Simulation summary

compound & symmetry & functional & remark & calculated widest gap near the Fermi level [eV] & calculated gap between filled and empty levels [eV] \\
\hline
InAlPSb & #17 & evGW0@r2SCAN & doubtful: differences from other cells or methods may come from unequal k-meshes, smearings or other settings & 0.885 & 0.885 \\